Sr3RhC3P2N in Pm by LAK (remark: doubtful: it includes the strain energy of another functional's geometry) -> E_f -0.4 eV/atom